DFT results

According to r2SCAN, MgBe₄S₅ (P2₁, no. 4) has an energy of formation of -1.27 eV per atom. According to r2SCAN, rock-salt zirconium monoarsenide has a phonon-limited resistivity at 300 K along the best direction in r2SCAN of 41.07 μΩ cm, a ratio of the highest to the lowest resistivity by direction in r2SCAN of 1, a phonon-limited resistivity at 77 K by Ziman's formula in r2SCAN of 8.13 μΩ cm, a rise of the phonon-limited resistivity with temperature at 300 K in r2SCAN of 0.348 % per K, a Drude lifetime of the electrons at 300 K in r2SCAN of 3.2 fs and a plasma energy in r2SCAN of 6.12 eV. At the r2SCAN level, Mg₂Ti₂AlB₁₀ (P6/mmm, no. 191) shows a phonon-limited resistivity at 300 K along the best direction in r2SCAN of 5.03 μΩ cm, a ratio of the highest to the lowest resistivity by direction in r2SCAN of 3.6, a phonon-limited resistivity at 77 K by Ziman's formula in r2SCAN of 0.15 μΩ cm, a rise of the phonon-limited resistivity with temperature at 300 K of 0.611 % per K, a Drude lifetime of the electrons at 300 K in r2SCAN of 41.7 fs and a plasma energy in r2SCAN of 4.21 eV. According to r2SCAN, ScZrAl (P6₃/mmc, no. 194) has a largest atomic moment of 0.57 μB, a magnetisation of 0.00 T, a size of the spin polarisation at Fermi level of 0.0 % and a lead of parallel spins over the best other order of -31 meV per magnetic atom. At the r2SCAN level, chalcopyrite copper indium disulfide shows a density of 4.74 g/cm³ and an energy above competing phases of -49 meV/atom. Measurements on it find a density of 4.75 g/cm³ (chalcopyrite). According to optB86b-vdW, palladium phosphide sulfide (Pbcn, no. 60) has a volume of 18.2 Å³ per atom. According to PBEsol, AcGa₂ (P6/mmm, no. 191) has an energy of formation of -0.66 eV per atom. According to optB86b-vdW, Be(NO₃)₂ (I4̄2d, no. 122) has a calculated band gap of 3.73 eV. At the r2SCAN level, Sr₂MgGe₂ (P4/mbm, no. 127) shows an energy of formation of -0.54 eV per atom. At the r2SCAN+rVV10 level, KZn₂As₂ (P3̄m1, no. 164) shows a highest plasma frequency of any direction of 3.71 eV and a difference between the highest and the lowest plasma frequency of 2.61 eV. At the LDA level, Ta₂Nb (Fmmm, no. 69) shows a repulsion by spin fluctuations μₛ of 0.18. At the r2SCAN level, W₂ReB₁₂ (Cmcm, no. 63) shows a density of 9.27 g/cm³, an energy above competing phases of 23 meV/atom, a cohesive energy of 6.75 eV/atom and a states at Fermi level of 0.13 per eV per atom. According to PBE, KCuP (P6̄m2, no. 187) has a net moment of 0.00 μB per atom. According to r2SCAN, TiPtGa (P6₃/mmc, no. 194) has a net moment of 0.00 μB per atom. At the r2SCAN level, Sc₂UO₆ (P3̄1m, no. 162) shows a static permittivity of 22.5. At the r2SCAN+rVV10 level, Al(N₃)Cl₂ (C2/m, no. 12) shows an energy of formation of -0.72 eV per atom.